We ran r²SCAN+rVV10 on a C atom (bonded to 3 H and C) of intact adsorbed BuSH on (2×2)-O_hcp/Ru(0001) at θ_O = 0.25 (adsorbed at an areal density of 0.99/nm²) and found that its shortest bond length C-H is 1.09 Å, its longest bond length C-H is 1.11 Å, its bond length C-C is 1.52 Å and its height above the adsorbate-free surface's top heavy atom is 2.3 Å. We ran r²SCAN+rVV10 on a surface C atom (bonded to 3 H, and to Cl of the adsorbate; 1.3 Å below the adsorbate-free surface's top heavy atom) beside reacted Cl2 (split into CH3Cl (with CH3 from the slab, with no bond to the surface) and Cl (on Si)) on low-cristobalite SiO₂ (101) facet carrying trimethylsilyloxy groups at 2.4/nm² and OH at 2.4/nm² (adsorbed at an areal density of 0.61/nm²) (remark: one of several forms of this termination; other products may be lower) and found that its shortest bond length C-H is 1.08 Å, its longest bond length C-H is 1.09 Å and its bond length C-Cl (to the adsorbate) is 1.79 Å. We ran r²SCAN+rVV10 on a C atom (in C6H17N2OZr; bonded to 3 H and N; one of 2 alike) of the adsorbed product of the step O-Zr(NEtMe)3* + H2O → O-Zr(NEtMe)2(OH)* + HNEtMe (earlier: Zr(NEtMe)4 binds at O-H and loses NEtMe as HNEtMe) on hydroxyl-covered monoclinic ZrO₂(1̄11) with a bridging OH density of 4.5 × 10¹⁴ cm⁻² (adsorbed at an areal density of 0.75/nm²) (remark: the product may have lower forms) and found that its shortest bond length C-H is 1.09 Å, its longest bond length C-H is 1.10 Å, its bond length C-N is 1.48 Å and its height above the adsorbate-free surface's top heavy atom is 1.6 Å. We ran r²SCAN+rVV10 on a C atom (bonded to 3 H and N; one of 2 alike) of intact adsorbed SiMe3(NMe2) on pristine RuAl (110) facet (adsorbed at an areal density of 1.00/nm²) and found that its shortest bond length C-H is 1.09 Å, its longest bond length C-H is 1.10 Å, its bond length C-N is 1.48 Å and its height above the adsorbate-free surface's top heavy atom is 3.0 Å. When a C atom (bonded to 3 H and Ga; one of 3 alike) of intact adsorbed GaMe3 on a-Al₂O₃ (7.2 OH/nm²) (adsorbed at an areal density of 0.90/nm²) is calculated with r²SCAN+rVV10 (remark: one small patch, and a learned potential made the glass; the surface is metastable, as it has a lower form; a bond of the surface opens), the shortest bond length C-H is 1.09 Å, the longest bond length C-H is 1.10 Å, the bond length C-Ga is 1.99 Å and the height above the adsorbate-free surface's top heavy atom is 1.8 Å. When a C atom (bonded to 3 H and Ga; C-Ga 1.99 Å) of intact adsorbed GaMe3 on pristine monoclinic HfO₂(1̄11) (adsorbed at an areal density of 0.76/nm²) is calculated with r²SCAN+rVV10, the shortest bond length C-H is 1.09 Å, the longest bond length C-H is 1.10 Å and the height above the adsorbate-free surface's top heavy atom is 1.8 Å. We ran r²SCAN+rVV10 on a C atom (in C2H7NSi; bonded to 3 H and N; one of 2 alike) of the adsorbed product of the step N-H* + N-SiH(NMe2)2* → (N)2SiH(NMe2)* + HNMe2 (earlier: SiH(NMe2)3 binds at N-H and loses NMe2 as HNMe2) on β-Si3N4(0001) with 6.0 NH2 and 6.0 NH per nm² (coverage 0.67 per nm²) (remark: the product may have lower forms) and found that its shortest bond length C-H is 1.09 Å, its longest bond length C-H is 1.10 Å, its bond length C-N is 1.45 Å and its height above the adsorbate-free surface's top heavy atom is 2.6 Å. When a C atom (in C12H33HfN4; bonded to 2 H, N and C; C-N 1.45 Å, C-C 1.53 Å; one of 3 alike) of reacted Hf(NEtMe)4 (turned into C12H33HfN4 (with H from the slab, on O)) on Si(100)-(2×1):H,OH with one of each on every dimer and all OH along the same edge of the row (adsorbed at an areal density of 0.42/nm²) is calculated with r²SCAN+rVV10 (remark: other products may be lower), the shortest bond length C-H is 1.09 Å, the longest bond length C-H is 1.11 Å and the height above the adsorbate-free surface's top heavy atom is 4.9 Å.